{"compound": "amorphous Si3N4 surface with 4.3 NH2 and 4.3 NH groups per nm²", "system": "N atom (in a molecule with no bond to the surface; bonded to 2 H and C; accepting an H bond from N, donating 2 H bonds to N) of intact adsorbed aniline, adsorbed at an areal density of 0.86/nm²", "method": "r2SCAN ΔSCF on r2SCAN+rVV10 geometries", "remark": "its lab check passed, but had no case like this; one small patch, and a learned potential made the glass; the surface is metastable, as it has a lower form", "BE(N 1s) relative to E_vac of the surface prior to adsorption (single-line experimental calibration) [eV]": 402.83, "binding energy offset of the nitrogen 1s photoemission peak from the substrate's own peak [eV]": 1.81, "N 1s XPS shift due to initial-state effects, measured from the substrate's own peak [eV]": 1.08, "core-hole screening contribution to the N 1s BE shift relative to the substrate signal [eV]": 0.73}